Simulation summary

1. bare RuAl(110), C atom (in C12H13Ru; bonded to H, 2 C and Ru; one of 5 alike) of reacted (benzene)(1,3-cyclohexadiene)ruthenium (split into C12H13Ru (on Al and Ru) and H (on Ru)), coverage 1.00 per nm²: PBEsol ΔSCF on r2SCAN+rVV10 geometries (remark: not checked against measurements; other products may be lower) core-level C 1s binding-energy shift (relative to C bonded to H, 2 C and Ru in gaseous Ru(C6H6)(chd), 1.42, 1.42 and 2.21 Å from its heavy neighbours, after adding the adsorbate-free surface's work function) -1.17 eV
2. [HfF5(OH)]²⁻(aq) + HF(aq) ⇌ [HfF6]²⁻(aq) + H2O: r2SCAN-D4/SMD//B3LYP-D4 with no outer waters (remark: not checked against measurements, and ωB97M-V/SMD's mean absolute error on binding constants is 8.1 log units) log10 of the equilibrium constant at 25 °C 12.0
3. one Cd atom on free-standing monolayer h-BN with a four-atom hole (one N and its three neighbours) whose 6 rim atoms each carry one H: RPBE on r2SCAN+rVV10 geometries (remark: the same calculation in r2SCAN+rVV10 missed its lab check) binding energy (at its deepest site, against the free atom, positive if bound) -0.13 eV, energy relative to the free atom (at the transition state for passing through) 2.62 eV, energy relative to an adatom on the pristine sheet (at its deepest site) 0.01 eV, energy relative to an adatom on the pristine sheet (at the transition state for passing through) 2.50 eV
4. ZrO2 in the tetragonal P42/nmc structure with Ga replacing 3.12% of the cations and F replacing 1.56% of the anions, cell and ions relaxed to zero stress, single Zr31GaO63F SQS cell: DFT (LDA) (remark: not checked against measurements) shortest edge of the pseudocubic cell 5.030 Å, middle edge of the pseudocubic cell 5.030 Å, longest edge of the pseudocubic cell 5.112 Å
5. (2×2)-O_hcp/Ru(0001) at θ_O = 0.25, Cl atom (bonded to Mo; one of 2 alike) of intact adsorbed MoOCl4, adsorbed at an areal density of 0.99/nm²: r2SCAN+rVV10 (remark: at best metastable, as a reacted form is lower) bond length Cl-Mo 2.30 Å, height above the adsorbate-free surface's top heavy atom 2.6 Å
6. non-crystalline SiO2 carrying 4.1 OH per nm² of surface, C atom (in C3H7Cl2Si; bonded to 2 H and 2 C) of the adsorbed product of the step O-H* + Si(nPr)Cl3 → O-Si(nPr)Cl2* + HCl, adsorbed at an areal density of 0.69/nm²: HSE06 ΔSCF on r2SCAN+rVV10 geometries (remark: its lab check passed, but had no case like this; one small patch, and a learned potential made the glass; the surface is metastable, as it has a lower form; the product may have lower forms) core-level C 1s binding energy (from the vacuum level of the adsorbate-free surface, calibrated to one measured line) 290.51 eV
7. antipolar orthorhombic (Pbca) HfO2 with Sr on 6.25% of the cation sites and compensating vacancies on 3.12% of the O sites, stress-free, one quasi-random Hf30Sr2O62 cell: r2SCAN+rVV10 (remark: not checked against measurements) energy relative to the polar Pca21 phase -25.4 meV per formula unit
8. neutral Ar atom interacting with a neutral Kr atom in vacuum, pair energy minus the sum of the isolated-atom energies, lowest state found: scalar-relativistic CCSD(T) (remark: the same calculation in r2SCAN missed its lab check on noble gases' repulsion below 80 eV) interaction energy (1.5 Å apart) 27.81 eV, interaction energy (1.6 Å apart) 21.00 eV, interaction energy (1.8 Å apart) 11.71 eV, interaction energy (2 Å apart) 6.349 eV, interaction energy (2.2 Å apart) 3.339 eV, interaction energy (2.4 Å apart) 1.704 eV